| compound | symmetry | method | result |
|---|---|---|---|
| monoclinic ZnBeGe$_{2}$As$_{4}$ | C2 | r2SCAN | density 5.091 g/cm³; mean distance to the nearest neighbour 2.353 Å; lattice constant a 7.832 Å; lattice constant b 11.04 Å; lattice constant c 12.39 Å; β of the conventional cell 108.4 ° |
| orthorhombic Mo$_{2}$NiCrB$_{2}$ | Pnc2 | r2SCAN | density 8.476 g/cm³; mean distance to the nearest neighbour 2.156 Å; lattice constant a 8.875 Å; lattice constant b 5.331 Å; lattice constant c 5.370 Å; mean distance from Cr to its 4 nearest neighbours 2.222 Å |
| monoclinic Ge$_{6}$SnSi$_{3}$C$_{6}$ | Pm | r2SCAN | density 5.231 g/cm³; mean distance to the nearest neighbour 2.009 Å; lattice constant a 5.862 Å; lattice constant b 6.843 Å; lattice constant c 5.936 Å; β of the conventional cell 108.6 ° |
| orthorhombic Zn$_{2}$Cd$_{2}$La$_{4}$Sb$_{3}$PO$_{4}$ | Fmm2 | PBEsol | density 6.865 g/cm³; mean distance to the nearest neighbour 2.530 Å; lattice constant a 8.412 Å; lattice constant b 8.429 Å; lattice constant c 18.71 Å; mean distance from Sb to its 4 nearest neighbours 2.799 Å |
| triclinic Lu$_{3}$SmS$_{8}$ | P1 | PBEsol | density 6.850 g/cm³; mean distance to the nearest neighbour 2.521 Å; lattice constant a 3.793 Å; lattice constant b 7.612 Å; lattice constant c 7.823 Å; mean distance from Lu to its 9 nearest neighbours 2.814 Å |
| orthorhombic RhCo$_{4}$SrP$_{2}$ | Immm | r2SCAN | density 7.363 g/cm³; mean distance to the nearest neighbour 2.320 Å; lattice constant a 3.585 Å; lattice constant b 6.393 Å; lattice constant c 9.607 Å; mean distance from Rh to its nearest neighbour 2.289 Å |
| orthorhombic Fe$_{8}$Zr$_{2}$Si$_{3}$Ge | Amm2 | PBEsol | density 7.508 g/cm³; mean distance to the nearest neighbour 2.354 Å; lattice constant a 3.687 Å; lattice constant b 9.747 Å; lattice constant c 9.676 Å; mean distance from Si to its 6 nearest neighbours 2.309 Å |
| orthorhombic PtNiZr$_{2}$ | Pmc2$_{1}$ | r2SCAN | density 10.09 g/cm³; mean distance to the nearest neighbour 2.694 Å; lattice constant a 4.226 Å; lattice constant b 5.335 Å; lattice constant c 6.371 Å; mean distance from Ni to its 11 nearest neighbours 2.864 Å |
| monoclinic Cd$_{4}$BeSe$_{2}$S$_{3}$ | C2 | r2SCAN | density 4.929 g/cm³; mean distance to the nearest neighbour 2.360 Å; lattice constant a 12.75 Å; lattice constant b 5.814 Å; lattice constant c 9.062 Å; β of the conventional cell 134.4 ° |
| tetragonal Mo$_{5}$WTiTa | P4$_{2}$/mmc | r2SCAN | density 11.65 g/cm³; mean distance to the nearest neighbour 2.734 Å; lattice constant a 6.340 Å; lattice constant c 6.329 Å; mean distance from W to its 8 nearest neighbours 2.723 Å; mean distance from Ti to its 8 nearest neighbours 2.744 Å |
| monoclinic AlAu$_{4}$Ag$_{4}$ | Cm | r2SCAN | density 13.45 g/cm³; mean distance to the nearest neighbour 2.801 Å; lattice constant a 12.14 Å; lattice constant b 4.146 Å; lattice constant c 8.616 Å; β of the conventional cell 134.8 ° |
| orthorhombic Al$_{3}$Ti$_{2}$ZrHf | Amm2 | r2SCAN | density 5.967 g/cm³; mean distance to the nearest neighbour 2.679 Å; mean distance from Hf to its 15 nearest neighbours 3.117 Å; mean distance from Zr to its 15 nearest neighbours 3.118 Å |